[DFT-r2SCAN] Mo7Si3 [P1]: theoretical density = 8.66 g/cm³, energy above the convex hull of competing phases = 53 meV/atom, E_coh = 5.65 eV per atom, DOS at the Fermi level = 0.46 per eV per atom
[r2SCAN+rVV10] CdAlGeAs3 [C2, no. 5]: theoretical density = 5.00 g/cm³, E_coh = 3.34 eV per atom
[DFT-r2SCAN] SrSn2Sb2As4 [P-3m1, no. 164]: theoretical density = 5.88 g/cm³, E_coh = 3.10 eV per atom, DOS at the Fermi level = 0.047 per eV per atom
[r2SCAN+rVV10] VSe2 (vanadium diselenide) [F-43m, no. 216]: theoretical density = 5.64 g/cm³, E_coh = 4.25 eV per atom, DOS at the Fermi level = 0.748 per eV per atom
[r2SCAN+rVV10] BBi (boron bismuthide) [P-1, no. 2]: theoretical density = 8.32 g/cm³, energy above the convex hull of competing phases = 51 meV/atom, E_coh = 4.37 eV per atom, DOS at the Fermi level = 0.11 per eV per atom
[DFT-r2SCAN] Ru4B [P-6m2]: theoretical density = 11.35 g/cm³, energy above the convex hull of competing phases = 38 meV/atom, E_coh = 6.38 eV per atom, DOS at the Fermi level = 0.59 per eV per atom
[DFT-HSE06] Lu2Cr6MoN9 [R-3]: theoretical density = 8.22 g/cm³, energy above the convex hull of competing phases = 81 meV/atom
[DFT-r2SCAN] LiCo5Mn6Si12N24 [P1]: theoretical density = 4.35 g/cm³, energy above the convex hull of competing phases = 41 meV/atom, E_coh = 5.39 eV per atom, DOS at the Fermi level = 0.23 per eV per atom